DFT results

At the transition-state theory on optB88-vdW//r2SCAN+rVV10 level, the reaction SiH3Cl → SiH3* + Cl* on amorphous Al2O3 with 7.2 OH per 100 Å² of surface (at a gas pressure of 10 Pa, in a 1.11 nm² simulation cell) (remark: r2SCAN+rVV10 missed its lab check on sticking probabilities; a lower path may exist; a product has no bond to the surface, and might desorb; includes a surface proton's move; one patch of a glass that a learned potential made; the product can fall back, so it assumes a further step that takes 1 s; the slab has a lower form; with estimated vibrations) shows a log10 of the net turnover frequency in s⁻¹ at 150 °C, neglecting competing reactions of -4.4, a log10 of the net turnover frequency in s⁻¹ at 250 °C, neglecting competing reactions of -4.0, a log10 of the net turnover frequency in s⁻¹ at 350 °C, neglecting competing reactions of -5.4 and a log10 of the net turnover frequency in s⁻¹ at 450 °C, neglecting competing reactions of -6.6.

At the transition-state theory on rev-vdW-DF2//r2SCAN+rVV10 level, the reaction C2H3O2* + H* → AcOH at a full inhibitor layer of acetic acid (bound by AcOH + NH2* → C2H3O2* + NH3; 4.3 per nm²) on amorphous Si3N4 with 4.3 NH2 and 4.3 NH per nm² (1.16 nm² cell) (remark: r2SCAN+rVV10 missed its lab check on layers' densities and losses; a higher saddle may lie on the way; its edge-sharing tetrahedra may be unusually reactive; one patch of a glass that a learned potential made; the loss may only thin the layer; the saddle may be that of another motion; the slab has a lower form) shows a log10 of the net turnover frequency in s⁻¹ at 150 °C, neglecting competing reactions of -26.7, a log10 of the net turnover frequency in s⁻¹ at 250 °C, neglecting competing reactions of -18.1, a log10 of the net turnover frequency in s⁻¹ at 350 °C, neglecting competing reactions of -12.3 and a log10 of the net turnover frequency in s⁻¹ at 450 °C, neglecting competing reactions of -8.2.